crystal  space group  method  result
SrAg2ZnIn  Imm2  r²SCAN  unscreened Drude plasma frequency ħω_p 5.66 eV; minimum unscreened ħω_p over polarizations 4.78 eV; lowest bulk plasmon energy 9.78 eV; plasmonic figure of merit −ε′/ε″ at 633 nm 1.2; fraction of incident sunlight absorbed by an opaque specimen 26 %; T_lum (film thickness 10 nm) 35 %
C16H8S4Se4  P-1  r²SCAN+rVV10  mean atoms-in-molecules (AIM) basin volume for C 11.5 Å³; mean atoms-in-molecules (AIM) basin volume for H 6.5 Å³; mean atoms-in-molecules (AIM) basin volume for Se 30.3 Å³; mean atoms-in-molecules (AIM) basin volume for S 25.6 Å³